BaSrRu2O6 in Amm2 (+1.5% biaxial strain in the (100) plane) was studied in revPBE, where its net magnetization equals 0.13 μB/atom.

CsAuO in Cmcm was studied in PBE0@PBE, where its calculated band gap equals 3.14 eV.

Within PET-OMAD-S (machine-learned potential), Na4CdTl3 in P-4m2 is found to have an enthalpy of formation of -0.13 eV per atom.

Within r2SCAN, monoclinic CoPt3Ni2 in P2/m, no. 10 is found to have a calculated band gap of 0.00 eV.